Co4SnSb12 (Im-3) | r2SCAN | states at the Fermi level per eV per atom of its element (Co 3d): 0.41 | states at the Fermi level per eV per atom of its element (Sn 5s): 0.024 | states at the Fermi level per eV per atom of its element (Sn 5p): 1.31 | states at the Fermi level per eV per atom of its element (Sb 5s): 0.047 | states at the Fermi level per eV per atom of its element (Sb 5p): 0.20